DFT (r2SCAN) gives Sc3Rh4Si4 in Immm a ratio of absorption cross-section to particle volume for a small sphere suspended in water at wavelengths of 400 to 700 nm of 15 μm²/μm³ and a ratio of absorption cross-section to particle volume for a small sphere suspended in water at wavelengths of 700 to 1350 nm of 5.1 μm²/μm³.

r2SCAN+rVV10 predicts that In<sub>4</sub>PbBi<sub>3</sub> in I4/mcm has a ratio of absorption cross-section to particle volume for a small sphere suspended in water at wavelengths of 400 to 700 nm of 6.9 μm²/μm³ and a ratio of absorption cross-section to particle volume for a small sphere suspended in water at wavelengths of 700 to 1350 nm of 1.6 μm²/μm³.